Computed values

r2SCAN, from the optical spectrum predicts that Heusler InPd₂Sc has a Drude plasma frequency of 5.90 eV.